Simulation summary

V3Cr (Immm) was studied in vdW-DF-cx, where its mean density of states in a window of roughly ±0.2 eV centred on E_F equals 1.224 states/eV per atom and its average band velocity magnitude at E_F equals 3.287 10⁵ m/s.
Within DFT-r2SCAN, Ga2Ti6As(10-10) surface (P-62m) (12.1 Å thin film) is found to have a mean density of states in a window of roughly ±0.2 eV centred on E_F of 1.020 states/eV per atom.
TiNb2C3(010) surface (C2/m) (9.3 Å thin film) was studied in DFT-r2SCAN, where its mean density of states in a window of roughly ±0.2 eV centred on E_F equals 0.401 states/eV per atom.
Within HISS, the (100) surface of In3BiTe4 (I4/mmm) (6.2 Å film) (remark: doubtful) is found to have a mean density of states in a window of roughly ±0.2 eV centred on E_F of 0.319 states/eV per atom.